First-principles data

rev-vdW-DF2 gives C<sub>3</sub>O<sub>3</sub>N<sub>3</sub>Br<sub>3</sub> (Fmm2, orthorhombic) a cell volume per atom of 17.5 Å³ per atom.
r2SCAN+rVV10 predicts that La<sub>8</sub>C<sub>11</sub>N<sub>22</sub>I<sub>2</sub> (Imm2, orthorhombic) has a formation energy per atom of -1.00 eV/atom.
r2SCAN+rVV10 gives Tl2BaTe2 (R-3m) an incompressibility of 25 GPa.
G0W0 from HSE06 predicts that Mn2OF3 (Imma) has a minimum spin-conserving direct band gap (HSE06+G0W0) of 2.38 eV, a CBM exchange splitting (G0W0, HSE06 starting point) of 2.38 eV, a G₀W₀(HSE06) fundamental gap of 2.38 eV and a VBM spin splitting (G0W0, HSE06 starting point) of 2.27 eV.
G0W0 with spin-orbit coupling gives ZnBaAsF (P4/nmm, tetragonal) a calculated electronic band gap of 1.22 eV.
HSEsol predicts that CaGe2Cl4 (R-3m) has a calculated E<sub>g</sub>^dir of 1.09 eV, a crystallographic density D<sub>x</sub> of 2.57 g/cc and an energy relative to the most stable decomposition products of 38 meV per atom.
GGA-PBE predicts that AuEu<sub>2</sub>As (Fm-3m, cubic) has a formation energy per atom of -1.03 eV/atom.
r2SCAN meta-GGA predicts that LiTaO2 (P63/mmc) has an electronic dielectric constant of 7.37, a lowest zone-centre optical mode frequency of 54 cm^-1 and a max. Gamma-point phonon frequency (incl. LO/TO splitting) of 720 cm^-1.